Calculated properties

compound	symmetry	system	method	work function [eV]
TiAl2	-	(010) slab, slab thickness of about 12 Å	DFT (r2SCAN)	4.31
InBi	P4/nmm	(100) surface, 9.9 Å film	WC	4.04